1. monoclinic HfO2 (P21/c), In on Hf's site next to N on O's site, charge +3, spin 1/2, on the O site with 3 Hf at a mean 2.08 Å, about C1 symmetry, nucleus: O with 1 N at 1.34 Å, 2 Hf at 2.23 to 2.50 Å and 1 In at 2.25 Å, 1.34 Å from the atom with the most spin: HSE smallest-magnitude principal value of the ¹⁷O hyperfine tensor 9.88 MHz, ¹⁷O principal hyperfine coupling constant (middle by magnitude) 12.4 MHz, principal component of A(¹⁷O) with the largest absolute value -83.9 MHz, A_iso^core(¹⁷O) 24.3 MHz
2. adsorbate-free Ru (0001) facet, C atom (bonded to O and Co; one of 2 alike) of intact adsorbed dicobalt hexacarbonyl tert-butylacetylene, adsorption density 0.63 nm⁻²: RPBE ΔSCF on r2SCAN+rVV10 geometries (remark: its lab check passed, but had no case like this; partly dissociated, with a bond stretched by over 18%) BE(C 1s) relative to the Fermi edge with single-line experimental calibration 285.70 eV
3. clean (100) surface of TiN, N atom (in C4H12NSi; bonded to H, C and Si, and to Ti of the surface) of the adsorbed product of the step SiH2(NHtBu)2 → SiH2(NHtBu)* + NHtBu*, adsorption density 0.86 nm⁻²: r2SCAN ΔSCF on r2SCAN+rVV10 geometries (remark: its lab check passed, but had no case like this; the program warned about the relaxation's electronic state; the product may have lower forms) initial-state contribution to the N 1s core-level shift relative to the substrate peak 1.16 eV
4. unsupported 5-cation-layer (111) slab cleaved from ferroelectric o-Hf0.5Zr0.5O2 (Pca21), c as the polar axis, Hf layers alternating with Zr layers, 45 Å² surface cell with 4 H2O added to each side and 1 H⁺ removed from the positive side and placed on the negative side: one-shot HSE06 on r2SCAN+rVV10 orbitals and geometries (remark: not checked against measurements; some molecules are loosely bound and turn easily; sensitive to the arrangement of H; the k-mesh can miss a band edge) electron affinity χ of the positively poled surface, referenced to the bulk conduction band minimum 1.22 eV
5. octafluorocyclobutane adsorbed on bare GaN(10-10), molecular adsorption, coverage 1.01 nm⁻²: r2SCAN+rVV10 net charge of the adsorbed species by Bader partitioning -0.06 e, shift in the local vacuum level above the surface upon adsorption -0.13 eV
6. hydroxylated (101) surface of α-cristobalite SiO2, 4.9 OH nm⁻², all single silanols, reaction O-H* + Co(acac)3 → O-Co(acac)2* + Hacac (first ligand exchange), 1.63 nm² surface cell: ωB97M-V//r2SCAN+rVV10 (remark: not checked against measurements; a structure isn't fully relaxed) energy of the separated products relative to the separated reactants, at the best site found -0.20 eV
7. monoclinic zirconium dioxide (P21/c, monoclinic), Si(Zr)-O(i) complex, charge -1, spin 1/2, about C1 symmetry, nucleus: Zr with 8 O at 2.07 to 2.40 Å, 2.26 Å from the atom with the most spin: HSE (remark: this charge is never the stable one; the isotropic part is numerically unsure by about 3 MHz; the isotropic part lacks core polarization) ⁹¹Zr principal hyperfine coupling constant of smallest magnitude 11.1 MHz, ⁹¹Zr principal hyperfine coupling constant of intermediate magnitude 11.5 MHz, zirconium-91 principal hyperfine coupling (largest in magnitude) 12.4 MHz
8. amorphous In-Ga-Zn-O (In:Ga:Zn = 5:1:3), In atom (bonded to 5 O at 2.06 to 2.25 Å), sample 6, generated by quenching, no defect introduced: LAK on r2SCAN geometries (remark: such values missed their lab check, which had only other elements; a learned potential made the glass) ¹¹⁵In nuclear quadrupole coupling constant (C_Q) -136 MHz
9. 4H-silicon carbide, B(C)-S(C) complex, 4H, -1 charge state, two C sites coordinated by 4 Si (1.88–1.90 Å) and by 4 Si (1.89 Å) respectively: r²SCAN (remark: such values missed their lab check; the frozen core may make Si's shifts 10 to 20% too large) initial-state Si 2p core-level binding energy shift relative to the pristine crystal for an atom 1.3 Å from the defect center -0.49 eV, initial-state Si 2p core-level binding energy shift relative to the pristine crystal for an atom 2.2 Å from the defect center 0.24 eV, initial-state contribution to the Si 2p XPS binding-energy shift from the pristine crystal, averaged over 2 atoms 2.5 Å from the defect centre -0.86 eV, initial-state Si 2p core-level binding energy shift relative to the pristine crystal for an atom 3.2 Å from the defect center 0.33 eV, initial-state Si 2p core-level binding energy shift relative to the pristine crystal for an atom 3.3 Å from the defect center -0.83 eV, initial-state Si 2p core-level binding energy shift relative to the pristine crystal for an atom 3.6 Å from the defect center -0.83 eV
10. V_N carrying 2 extra H atoms near the Si3N4/Si(001) heterointerface, a-Si3N4 side of interface 1, d = 2.1 Å: HISS (remark: one site in one model; the defect moves or rebonds away from this site; not checked against measurements) energy required to remove 2 H as free atoms, with the charge staying at +1 4.30 eV, binding energy relative to 2 free H atoms (positive if bound), Fermi level at the VBM of Si 5.26 eV
11. In-Ga-O in the amorphous phase (In:Ga at. ratio 2:1), Ga atom (bonded to 5 O; 2.46 Å from the defect) at an O vacancy holding one H (charge +1; as H on metal; the missing O was bonded to 2 In and 2 Ga; nearest metals Ga at 2.0 Å, In at 2.0 Å, In at 2.2 Å, Ga at 2.5 Å and Ga at 3.7 Å): r²SCAN (remark: not checked against measurements; a learned potential made the glass; without the cell's charged background, about 0.2 eV higher per unit of positive charge; with the core hole its sign may differ) Ga 1s binding energy shift in the initial-state approximation, relative to the Ga mean in the pristine film 0.27 eV, initial-state Ga 1s core-level shift (CLS) from the same atom's binding energy in the pristine structure 0.10 eV
12. amorphous In-Ga-Zn-O (In:Ga:Zn = 1:4:1), O atom (bonded to 3 In and 1 Ga at 2.03 to 2.23 Å), sample 7, generated by quenching, no defect introduced: r2SCAN with semicore states (remark: such values missed their lab check; a learned potential made the glass) ¹⁷O C_Q 2.39 MHz
13. porous organosilicate glass (SiCOH) with two methyl groups to three Si (modelled as Si27C18O45H54), reaction Si-O + H2S → Si-SH + H-O of one molecule with one Si-O bond, at one 1.61 Å bond picked for a low transition state, with the attacked Si bonded to 4 O, and the leaving O to 2 Si at an angle of 146° to the bond, with the molecule beside it, before it reacts: r2SCAN+rVV10 (remark: the glass is a bond-switching model) internuclear distance r between the attacked silicon and the leaving oxygen 1.62 angstrom, distance from the molecule-derived S to the attacked Si site 4.02 angstrom, S(molecule)–H(transferred) distance 1.34 angstrom, O(leaving)–H(transferred) distance 2.97 angstrom
14. amorphous form of Ga2O3, O atom (bonded to 3 Ga at 1.86 to 1.89 Å), sample 8, generated by quenching, no defect introduced: LAK on r2SCAN geometries (remark: such values missed their lab check; a learned potential made the glass) ¹⁷O C_Q 5.31 MHz
15. trigonal zirconium(IV) sulfide (P-3m1, trigonal), 1T, (0001)[-1100] shear deformation, relaxed-stress conditions for all other components: r2SCAN+rVV10 (remark: the indices depend on the axes' setting, which may be turned 180° about c from the usual one) gap between the layers (at 14% shear strain) 3.195 Å, gap between the layers (at 17.5% shear strain) 3.284 Å
16. one Cl atom replacing one O atom in amorphous In-Ga-Zn oxide (In:Ga:Zn atomic ratio 1:3:2), O site, original bond lengths Ga–O 1.79 Å, Zn–O 1.94 and 2.10 Å, In–O 2.41 Å: HSE06 (relaxed in HSE06) (remark: a learned potential made the glass; not checked against measurements; one site in one model; includes a lasting rearrangement of the glass) O vacancy filling energy relative to ½Cl2 (q = 0 empty, q = +1 filled, EF at the CBM, negative if exothermic) -0.33 eV
17. clean (10-10) surface of AlN, C atom (bonded to 3 F and C; one of 2 alike) of intact adsorbed hexafluoroacetylacetone (enol), adsorption density 1.08 nm⁻²: PBEsol ΔSCF on r2SCAN+rVV10 geometries (remark: its lab check passed, but had no case like this; at best metastable, as a reacted form is lower; less sure, as electrons probably drifted into a level that the hole pulls down) binding energy Eb of the carbon 1s level with respect to the vacuum level of the surface without adsorbates (calibrated to one measured line) 297.11 eV
18. clean (110) surface of GaAs, Sn atom (bonded to 3 N, and to As of the surface) of intact adsorbed Sn(NMe2)4, adsorption density 0.74 nm⁻²: PBEsol ΔSCF on r2SCAN+rVV10 geometries (remark: not checked against measurements; partly dissociated, with a bond stretched by over 18%) ΔEB(Sn 3d5/2) relative to Sn bonded to 4 N in gas-phase TDMASn -0.55 eV
19. MFM capacitor at V = 0 (film: Pca21 Hf0.5Zr0.5O2 (001), both electrodes: Mo (110)), 8 cation planes thick, ordered alloy, bcc Mo strained to fit the film, abrupt single-domain model, polarization counted from cubic fluorite, with Zn in place of all the outermost cations and 1 O removed for each outermost cation at its top interface, at the bottom electrode: PBEsol on r2SCAN+rVV10 geometries (remark: the same calculation in r2SCAN+rVV10 missed its lab check; includes any change in the interface's bonding) n-type Schottky barrier for P away from the electrode relative to P toward it 0.25 eV
20. P21/c ZrO2 with 6.25% of the cations replaced by Ga, charge-balanced by O vacancies at 1.56% site concentration, in-plane lattice fixed to the polar phase's (001) plane at +2% biaxial strain, most stable orientation of this phase, one Zr30Ga2O63 special quasirandom structure: r²SCAN (remark: not checked against measurements) total energy relative to the ferroelectric orthorhombic (Pca2_1) film -72.9 meV per formula unit
21. amorphous ZrO2 on an amorphous SiO2 substrate, Zr atom (bonded to 1 H at 1.81 Å and 5 O at 2.06 to 2.31 Å; bonded to the added H; 1.0 Å into the amorphous ZrO2 from the interface) at interstitial H (charge -1; 0.4 Å into the amorphous SiO2 from the interface) in a stack: HSE06 ΔSCF (remark: atoms' shifts narrowly missed their lab check; one small model of the interface; includes a wider rearrangement of the stack) Zr 3d chemical shift from the average binding energy in the bulk-like region of the amorphous ZrO2 in the absence of the defect -0.47 eV
22. the reaction BH2OC(CH3)(CHC(CH3)(O))* → BHOC(CH3)(CHC(CH3)(O))* + H* on Co(0001): harmonic transition-state theory on r2SCAN+rVV10//rev-vdW-DF2 (remark: the same calculation in rev-vdW-DF2 missed its lab check on barriers; a lower, chelated state may have been missed) 200 °C forward rate constant, log10(k/s⁻¹) 9.6, 300 °C forward rate constant, log10(k/s⁻¹) 10.3, 400 °C forward rate constant, log10(k/s⁻¹) 10.8
23. orthorhombic dimolybdenum carbide (Pbcn, orthorhombic), one S atom captured by the Mo monovacancy, S with 4 Mo and 2 C neighbors, host C shifted to off-lattice positions: PBEsol on rescaled r2SCAN geometries (remark: not checked against measurements; the lowest interstitial has a host atom off its site, which may take a high barrier to reach; in the undisturbed crystal it would dissolve less, bind to vacancies more strongly and perhaps move faster) binding energy Eb between the vacancy and the S interstitial (zero-point vibrations omitted, positive if binding is favourable) 3.06 eV, energy released when the vacancy captures an interstitial S atom (positive if exothermic, with r²SCAN zero-point correction) 3.08 eV
24. bilayer WSSe in AbA/AbA stacking with the Se planes facing (bottom layer S-W-Se, top layer Se-W-S, read upward), compressed along the stacking direction at 4 GPa, stacking written bottom first, anions in caps: rev-vdW-DF2 (remark: not checked against measurements; sensitive to the choice of valence shells) ΔE (ΔH under pressure) vs. AbA BcB stacking 189.18 meV per unit cell, interlayer distance between facing atomic planes 3.435 angstrom
25. VN (Fm-3m), in tension along [100], other stresses relaxed: r²SCAN (remark: in r2SCAN the structure is unstable, or nearly so, even before it's strained; run without spin, though a magnetic state lies lower at the highest stress) length of the most stretched V–N bond at 0% tensile strain 2.050 angstrom, length of the most stretched V–N bond at 1% tensile strain 2.070 angstrom, length of the most stretched V–N bond at 2.5% tensile strain 2.101 angstrom, length of the most stretched V–N bond at 5% tensile strain 2.152 angstrom, length of the most stretched V–N bond at 7.5% tensile strain 2.203 angstrom, length of the most stretched V–N bond at 10% tensile strain 2.255 angstrom
26. H-terminated Si(111) with 7.8 H per nm² replaced by F, one impact of a neutral 25 eV Ar atom, normal incidence at 0 K, aimed 0.1 Å off the highest Si, the path missing an F 1.6 Å above the top by 0.10 Å and a top-level Si by 0.10 Å: PBEsol on r2SCAN geometries (remark: not checked against measurements; one trajectory, not a mean) net energy change of the relaxed slab plus any departed species at rest, relative to the pristine slab and the free projectile 6.70 eV
27. ligand redistribution RuCl4(g) + Si2H6(g) → RuHCl3(g) + SiH3SiH2Cl(g): PBE0-D3(BJ)//ωB97X-D3(BJ) (remark: not checked against measurements; a ground state's spin is unsure) heat of reaction ΔH at 298 K -65.2 kJ/mol
28. Cs adatom on free-standing 1H-WSe2 monolayer with a WSe_3 vacancy cut from the upper face, one W removed with three of its Se neighbours: RPBE on r2SCAN+rVV10 geometries (remark: not checked against measurements; the saddle is unconfirmed) Ea for penetration of the sheet from above, from the landing site 4.24 eV, energy barrier for penetration through the sheet from below, measured from the landing site 4.20 eV
29. cubic copper (Fm-3m, cubic), randomly distributed S_Cu substitutional defects, defect-to-lattice-site ratio 2.9:100: GGA-PBEsol N(EF) 0.30 states/(eV atom)
30. near-interface V_O–F complex for HfO2/SiO2 on Si(001), a-SiO2 region, 0.1 Å from interface 1 (top face of Si(001) facing SiO2): TASK (remark: one site in one model; a metastable level in HSE06; the same calculation in HSE06 missed its lab check) defect level (+1/0) above EV of silicon 0.73 eV, defect level (0/-1) above EV of silicon 0.51 eV
31. In-Zn-O in the amorphous phase (In:Zn at. ratio 1:2), O atom (bonded to 2 In and 2 Zn at 1.97 to 2.34 Å), sample 7, generated by quenching, no defect introduced: r2SCAN with semicore states (remark: such values missed their lab check; a learned potential made the glass; the sign means little, as η is near 1) ¹⁷O C_Q 2.14 MHz
32. F_O in a-InGaZnO4 (cooling rate 3 K/ps): r²SCAN (remark: a learned potential made the glass; not checked against measurements) intersite standard deviation of the energy change on filling the oxygen vacancy (per ½F2 consumed, vacant site charge +2, filled site charge +1, εF at the CBM) 0.59 eV